Task: estimate the r²SCAN result for CaRuIrGa2 (space group P4/nmm, tetragonal).
Answer: formation energy from the elements -0.47 eV atom⁻¹

Task: estimate the r2SCAN+rVV10 result for C16H17NO3S (space group P-1, triclinic).
Answer: V/N 9.3 A^3/atom